Computed values

Within r²SCAN + harmonic transition-state theory, near-interface regular oxygen atom, a-SiO₂ on a-InGaZnO₄ (3.0 Å into the amorphous SiO2 from interface 2, total charge +1, reaction: O-H → H on another O, sought towards the channel's middle) (remark: one path at one site in one model; only H's modes are counted; no tunnelling; not checked against measurements) is found to have a ratio of reverse rate constants for H and D, kr(H)/kr(D), at 125 °C of 3.7 and a ratio of reverse rate constants for H and D, kr(H)/kr(D), at 400 °C of 2.3.
Within transition-state theory on rev-vdW-DF2//r²SCAN+rVV10, the reaction MoCl5 → MoCl4* + Cl* at a full inhibitor layer of aniline (bound by aniline → C6H6N* + ½ H2; 3.4 per nm²) on bare WC(0001), ending in W (cell footprint 0.88 nm², gas pressure set to 10 Pa) (remark: not checked against measurements; each molecule is taken to wait as the bound ion; from a constrained structure, not a true saddle; the top may be a constrained point on the way into the layer; with estimated vibrations) is found to have a base-10 logarithm of the reactive sticking coefficient, 400 °C of 0.0.
Within ωB97M-V//PBE0-D3(BJ), the gas-phase reaction TaMeF4 → TaF4 + Me is found to have a bond dissociation enthalpy at 298 K of 289.6 kJ mol⁻¹, a ΔG (298 K, 1 bar) of 244 kJ mol⁻¹, a ΔG (500 K, 1 bar) of 212 kJ mol⁻¹ and a ΔG (700 K, 1 bar) of 179 kJ mol⁻¹.
Within B3LYP-D4/C-PCM, the fourth transition state in the aqueous cleavage of the Si-N bond of Si(NHSiH3)(NH2)2-NHSiH3 (a cluster model of silicon nitride) by HF2⁻ (3 further explicit waters, etchant at 1 mol/L, associative path; at this point: Si-N breaks) is found to have an interatomic distance r(Si-N) for the bond to the departing group of 2.808 Å and a modulus of the imaginary frequency ωi of 47 1/cm.
The C–F complex (C_O–F_O) in baddeleyite-type hafnia (charge 0, spin 1/2, on the O site with 4 Hf at a mean 2.20 Å and the O site with 3 Hf at a mean 2.08 Å, about C1 symmetry, nucleus: Hf with 5 O at 2.07 to 2.17 Å, 1 F at 2.21 Å and 1 C at 2.23 Å, 2.23 Å from the atom with the most spin) was studied in HSE06 hybrid DFT (remark: this charge is never the stable one; the isotropic part lacks core polarization), where its Hf-177 isotropic HFCC equals 97.0 MHz and its axial part (A∥ − A_iso)/2 of the ¹⁷⁷Hf hyperfine tensor equals 12.6 MHz.
Within r²SCAN+rVV10, tetragonal (P42/nmc) HfO2 with La on 12.5% of the cation sites and Ta on 12.5% of the cation sites (stress-free, one quasi-random Hf24La4Ta4O64 cell) (remark: the tetragonal cell is distorted, and is tetragonal only on average) is found to have an average transverse effective charge Z*T of La of 4.28 e, an average transverse effective charge Z*T of Hf of 5.28 e, an average transverse effective charge Z*T of Ta of 6.03 e and an average transverse effective charge Z*T of O of -2.62 e.
Within r²SCAN+rVV10, the etch step *PH + HF(g) → F (on 2 In) + *PH-H (HF splitting its H-F bond) on InP(100)-(2×2), ending in P dimers with one H each (1.39 nm² cell) (remark: not checked against measurements) is found to have an activation energy Ea, referenced to the adsorbed state of 0.59 eV, an ETS − E_separated reactants of 0.21 eV and a reverse activation energy of 0.86 eV.
Within r²SCAN+rVV10, one H2 molecule in a-HfSiO₄ (guest stationary in the most stable position of one cell, its centre 2.63 Å from the nearest atom of the empty glass, nearest guest–host pair H–O at 2.26 Å) (remark: a learned potential made the glass) is found to have a QTAIM charge of the molecule of 0.01 e, an internuclear distance of the molecule's bond of 0.752 Å, a greatest distance moved by any atom of the glass of 0.11 Å and a distortion energy of the glass matrix of 0.02 eV.
a Ga₂Se₃ monolayer (α-In₂Se₃ prototype) (at -1% biaxial strain, in a form that is polar, but stacked as AbBaC, on the polar form's lattice) was studied in r2SCAN meta-GGA (remark: not checked against measurements), where its ΔE_tot w.r.t. the polar polymorph equals 9.44 meV per 5-atom cell.
CF3COOH adsorbed on bare Mo(110) surface (lateral cell area: 1.12 nm²) was studied in rev-vdW-DF2//r²SCAN+rVV10 (remark: this method missed its lab check on desorption), where its molecular adsorption energy (negative if bound) equals -2.10 eV.
The removal of one surface atom as SiH(g) on H-terminated Si₀.₅Ge₀.₅(100)-(2×1) (one H per dimer atom) after adsorption of 0.8 O atoms/nm² (lateral cell area of 1.23 nm²) was studied in HSE06//r²SCAN+rVV10 (remark: not checked against measurements; a rebuilt layer, which a real surface needn't reach; an upper bound; one random arrangement of the alloy), where its energy of removal at the most favourable site found, using surface ligands where any are needed equals 5.45 eV.
Within harmonic transition-state theory on r²SCAN+rVV10//rev-vdW-DF2, the splitting of surface-bound C₂H₆ into 2 surface-bound CH₃ fragments on silicon-terminated NiSi₂(111) (remark: the same calculation in rev-vdW-DF2 missed its lab check on barriers) is found to have a log10 of the forward rate constant in s⁻¹ at 200 °C of -8.6, a log10 of the forward rate constant in s⁻¹ at 300 °C of -4.9, a log10 of the forward rate constant in s⁻¹ at 400 °C of -2.3, a base-10 logarithm of the per-site reverse rate constant in s⁻¹ at 300 °C and unit coverages of -15.4 and a log10 of the reaction probability per incident gas molecule at 300 °C of -17.1.